Calculated properties

formula	symmetry	method	net magnetic moment μ [μB/atom]
NaSn2	P4/nmm	DFT-r2SCAN	0.00
Zn2BrF3	P21	DFT-r2SCAN	0.00